Task: estimate the vdW-DF3-opt2 result for NaBH4 [P42/nmc].
Answer: rigidity modulus μ of the isotropic aggregate 12.1 GPa, E (polycrystalline average) 30.9 GPa and ν (polycrystalline) 0.271

Q: What does RPBE give for CuP2 [P21/c]?
A: The formation energy per atom is -0.10 eV/atom.
As measured, CuP2 (P21/c) has a formation enthalpy of -121 kJ/mol (298.15 K).